Calculated properties

r2SCAN meta-GGA predicts that ZnBaSi3O8 (P-1) has an average second-order on-site IFC of Ba atoms of 91 N/m, an average second-order on-site IFC of Zn atoms of 196 N/m, an average second-order on-site IFC of Si atoms of 763 N/m and an average second-order on-site IFC of O atoms of 346 N/m.